First-principles data

DFT (r2SCAN) run on amorphous InGaZnO_x (In/Ga/Zn molar ratio 1/3/6), Zn atom (bonded to 4 O; 3.70 Å from the defect) at interstitial H (charge +1; as a hydroxyl; nearest metals Zn at 2.5 Å, Zn at 2.5 Å, Zn at 2.6 Å, Ga at 3.1 Å and In at 3.6 Å) (remark: not checked against measurements; a learned potential made the glass; includes a lasting rearrangement of the glass; without the cell's charged background, about 0.2 eV higher per unit of positive charge; with the core hole its sign may differ) finished: initial-state Zn 1s binding-energy shift (relative to its element's mean in the defect-free film) = 0.01 eV, initial-state Zn 1s binding-energy shift (relative to the same atom without the defect) = 0.08 eV
DFT (r2SCAN) run on gallium zinc oxide (amorphous, 5 Ga per 1 Zn), Zn atom (bonded to 5 O; 3.37 Å from the defect) at interstitial H (charge -1; as H on metal; nearest metals Ga at 1.6 Å, Ga at 2.7 Å, Ga at 3.2 Å, Ga at 3.2 Å and Zn at 3.4 Å) (remark: not checked against measurements; a learned potential made the glass; usually not the lowest form at this charge; includes a lasting rearrangement of the glass; without the cell's charged background, about 0.2 eV higher per unit of positive charge; with the core hole its sign may differ) finished: initial-state Zn 1s binding-energy shift (relative to its element's mean in the defect-free film) = -0.16 eV, initial-state Zn 1s binding-energy shift (relative to the same atom without the defect) = -0.43 eV
DFT (r2SCAN) run on gallium zinc oxide (amorphous, 2 Ga per 1 Zn), Zn atom (bonded to 3 O; 3.69 Å from the defect) at interstitial H (charge -1; as a hydroxyl; nearest metals Ga at 2.4 Å, Ga at 2.6 Å, Ga at 2.8 Å, Ga at 2.9 Å and Ga at 3.1 Å) (remark: not checked against measurements; a learned potential made the glass; metals trap two of the electrons; without the cell's charged background, about 0.2 eV higher per unit of positive charge; with the core hole its sign may differ) finished: initial-state Zn 1s binding-energy shift (relative to its element's mean in the defect-free film) = 1.20 eV, initial-state Zn 1s binding-energy shift (relative to the same atom without the defect) = 0.00 eV
DFT (r2SCAN) run on gallium zinc oxide (amorphous, 1 Ga per 1 Zn), Zn atom (bonded to 4 O; 2.35 Å from the defect) at interstitial H (charge -1; as a hydroxyl; nearest metals Zn at 2.4 Å, Ga at 2.4 Å, Zn at 2.4 Å, Zn at 2.6 Å and Ga at 3.2 Å) (remark: not checked against measurements; a learned potential made the glass; metals trap two of the electrons; includes a lasting rearrangement of the glass; without the cell's charged background, about 0.2 eV higher per unit of positive charge; with the core hole its sign may differ) finished: initial-state Zn 1s binding-energy shift (relative to its element's mean in the defect-free film) = 0.00 eV, initial-state Zn 1s binding-energy shift (relative to the same atom without the defect) = -0.11 eV
DFT (r2SCAN) run on amorphous InGaZnO_x (In/Ga/Zn molar ratio 4/1/1), Zn atom (bonded to 4 O; 2.96 Å from the defect) at an O vacancy (charge +2; the missing O was bonded to 2 In and 1 Ga; nearest metals Ga at 2.2 Å, In at 2.3 Å, In at 2.4 Å, Zn at 3.0 Å and In at 3.0 Å) (remark: not checked against measurements; a learned potential made the glass; includes a lasting rearrangement of the glass; without the cell's charged background, about 0.2 eV higher per unit of positive charge; with the core hole its sign may differ) finished: initial-state Zn 1s binding-energy shift (relative to its element's mean in the defect-free film) = 0.33 eV, initial-state Zn 1s binding-energy shift (relative to the same atom without the defect) = 0.05 eV
DFT (r2SCAN) run on amorphous In-Zn oxide (In:Zn = 1:2), Zn atom (bonded to 4 O; 1.64 Å from the defect) at an O vacancy (charge +2; the missing O was bonded to 1 In and 3 Zn; nearest metals Zn at 1.6 Å, Zn at 2.2 Å, Zn at 2.2 Å, In at 3.2 Å and In at 3.3 Å) (remark: not checked against measurements; a learned potential made the glass; includes a lasting rearrangement of the glass; without the cell's charged background, about 0.2 eV higher per unit of positive charge; with the core hole its sign may differ) finished: initial-state Zn 1s binding-energy shift (relative to its element's mean in the defect-free film) = 0.28 eV, initial-state Zn 1s binding-energy shift (relative to the same atom without the defect) = 0.14 eV
DFT (r2SCAN) run on a-InGaZnO4, Zn atom (bonded to 4 O; 3.31 Å from the defect) at an O vacancy with one H 4.0 Å away (charge -1; as H on metal; the missing O was bonded to 1 In, 1 Ga and 1 Zn; the metals nearest to the vacant site are Ga at 1.4 Å, In at 1.7 Å, Zn at 2.2 Å, Zn at 3.3 Å and In at 3.5 Å) (remark: not checked against measurements; a learned potential made the glass; metals trap two of the electrons, and in HSE06 such forms are almost never as stable as charge +1; without the cell's charged background, about 0.2 eV higher per unit of positive charge; with the core hole its sign may differ) finished: initial-state Zn 1s binding-energy shift (relative to its element's mean in the defect-free film) = 0.35 eV, initial-state Zn 1s binding-energy shift (relative to the same atom without the defect) = 0.27 eV
DFT (r2SCAN) run on amorphous In-Zn oxide (In:Zn = 5:1), Zn atom (neighbours O at 1.91, 1.97, 1.97 and 2.01 Å; nearest metal In at 3.01 Å), defect-free, quenched sample 5 (remark: not checked against measurements; a learned potential made the glass) finished: initial-state Zn 1s binding-energy shift (relative to its element's mean in the defect-free film) = -0.12 eV
DFT (r2SCAN) run on amorphous InGaZnO_x (In/Ga/Zn molar ratio 2/1/3), Zn atom (bonded to 3 O; to 4 O without the defect; 1.66 Å from the defect) at an O vacancy holding one H (charge -1; as H on metal; the missing O was bonded to 1 In, 1 Ga and 1 Zn; nearest metals Zn at 1.7 Å, Ga at 1.7 Å, In at 2.3 Å, In at 2.8 Å and Zn at 3.2 Å) (remark: not checked against measurements; a learned potential made the glass; it may ionize in a larger cell; metals trap two of the electrons, and in HSE06 such forms are almost never as stable as charge +1; without the cell's charged background, about 0.2 eV higher per unit of positive charge; with the core hole its sign may differ) finished: initial-state Zn 1s binding-energy shift (relative to its element's mean in the defect-free film) = 0.56 eV, initial-state Zn 1s binding-energy shift (relative to the same atom without the defect) = 0.68 eV
DFT (r2SCAN) run on amorphous InGaZnO_x (In/Ga/Zn molar ratio 2/3/1), Zn atom (bonded to 4 O; 3.55 Å from the defect) at an O vacancy holding one H (charge +1; as H on metal; the missing O was bonded to 1 In and 2 Ga; nearest metals Ga at 1.6 Å, In at 2.5 Å, Ga at 2.8 Å, Ga at 2.8 Å and In at 3.2 Å) (remark: not checked against measurements; a learned potential made the glass; includes a lasting rearrangement of the glass; without the cell's charged background, about 0.2 eV higher per unit of positive charge; with the core hole its sign may differ) finished: initial-state Zn 1s binding-energy shift (relative to its element's mean in the defect-free film) = 0.51 eV, initial-state Zn 1s binding-energy shift (relative to the same atom without the defect) = 0.13 eV
DFT (r2SCAN) run on gallium zinc oxide (amorphous, 1 Ga per 2 Zn), Zn atom (bonded to 4 O; 2.77 Å from the defect) at interstitial H (charge +1; as a hydroxyl; nearest metals Ga at 2.4 Å, Zn at 2.5 Å, Zn at 2.6 Å, Zn at 2.8 Å and Ga at 2.9 Å) (remark: not checked against measurements; a learned potential made the glass; includes a lasting rearrangement of the glass; without the cell's charged background, about 0.2 eV higher per unit of positive charge; with the core hole its sign may differ) finished: initial-state Zn 1s binding-energy shift (relative to its element's mean in the defect-free film) = -0.14 eV, initial-state Zn 1s binding-energy shift (relative to the same atom without the defect) = -0.04 eV
DFT (r2SCAN) run on amorphous In-Ga-Zn oxide (In:Ga:Zn = 1:4:1), Zn atom (bonded to 3 O and 1 H; to 5 O without the defect; 1.71 Å from the defect) at an O vacancy holding two H (charge +2; as one H on metal and a hydroxyl; the missing O was bonded to 1 In, 1 Ga and 2 Zn; nearest metals Zn at 1.9 Å, Zn at 2.0 Å, Ga at 2.2 Å, In at 2.4 Å and Ga at 3.5 Å) (remark: not checked against measurements; a learned potential made the glass; the structure isn't a minimum in HSE06; without the cell's charged background, about 0.2 eV higher per unit of positive charge; with the core hole its sign may differ) finished: initial-state Zn 1s binding-energy shift (relative to its element's mean in the defect-free film) = 0.86 eV, initial-state Zn 1s binding-energy shift (relative to the same atom without the defect) = 0.58 eV
DFT (r2SCAN) run on amorphous InGaZnO_x (In/Ga/Zn molar ratio 1/1/2), Zn atom (neighbours O at 1.96, 2.00 and 2.01 Å; H at 1.60 Å; nearest metal Zn at 2.73 Å; 1.6 Å from the defect) at an O vacancy holding one H (charge -1; as H on metal; the missing O was bonded to 1 Ga and 2 Zn; nearest metals Zn at 1.6 Å, Ga at 1.7 Å, Zn at 2.1 Å, Zn at 3.2 Å and Ga at 3.3 Å) (remark: not checked against measurements; a learned potential made the glass; it may ionize in a larger cell; metals trap two of the electrons, and in HSE06 such forms are almost never as stable as charge +1; without the cell's charged background, about 0.2 eV higher per unit of positive charge; with the core hole its sign may differ) finished: initial-state Zn 1s binding-energy shift (relative to its element's mean in the defect-free film) = 0.36 eV, initial-state Zn 1s binding-energy shift (relative to the same atom without the defect) = 0.33 eV
DFT (r2SCAN) run on amorphous InGaZnO_x (In/Ga/Zn molar ratio 1/1/4), Zn atom (bonded to 5 O; 2.59 Å from the defect) at interstitial H (charge -1; as a hydroxyl; nearest metals Zn at 2.3 Å, Zn at 2.5 Å, Zn at 2.5 Å, Zn at 2.6 Å and Zn at 2.9 Å) (remark: not checked against measurements; a learned potential made the glass; metals trap two of the electrons, and in HSE06 such forms are almost never as stable as charge +1; includes a lasting rearrangement of the glass; without the cell's charged background, about 0.2 eV higher per unit of positive charge; with the core hole its sign may differ) finished: initial-state Zn 1s binding-energy shift (relative to its element's mean in the defect-free film) = 0.02 eV, initial-state Zn 1s binding-energy shift (relative to the same atom without the defect) = 0.22 eV
DFT (r2SCAN) run on indium zinc oxide (amorphous, 1 In per 1 Zn), Zn atom (bonded to 4 O; 3.60 Å from the defect) at interstitial H (charge +1; as a hydroxyl; nearest metals Zn at 2.3 Å, Zn at 2.3 Å, Zn at 2.6 Å, Zn at 2.9 Å and In at 3.0 Å) (remark: not checked against measurements; a learned potential made the glass; without the cell's charged background, about 0.2 eV higher per unit of positive charge; with the core hole its sign may differ) finished: initial-state Zn 1s binding-energy shift (relative to its element's mean in the defect-free film) = 0.09 eV, initial-state Zn 1s binding-energy shift (relative to the same atom without the defect) = -0.01 eV
DFT (r2SCAN) run on amorphous InGaZnO_x (In/Ga/Zn molar ratio 5/1/6), Zn atom (bonded to 3 O and 1 H; to 4 O without the defect; 1.74 Å from the defect) at an O vacancy holding two H (charge +2; as one H on metal and a hydroxyl; the missing O was bonded to 1 In and 2 Zn; nearest metals Zn at 1.9 Å, Zn at 2.0 Å, In at 2.2 Å, Zn at 2.7 Å and Zn at 3.1 Å) (remark: not checked against measurements; a learned potential made the glass; without the cell's charged background, about 0.2 eV higher per unit of positive charge; with the core hole its sign may differ) finished: initial-state Zn 1s binding-energy shift (relative to its element's mean in the defect-free film) = 0.66 eV, initial-state Zn 1s binding-energy shift (relative to the same atom without the defect) = 0.57 eV